Calculated properties

Zinc at a substitutional site in fcc cobalt (substituted fraction x = 1/27) was studied in PET-OMat-S (machine-learned potential), where its substitution energy E_sub equals -0.02 eV.

A lead-on-titanium substitution in F8SnTi (Cmmm, No. 65) (substituted fraction x = 1/4) was studied in PET-OMat-S+D3(BJ) (machine-learned potential), where its substitution energy E_sub equals 7.28 eV.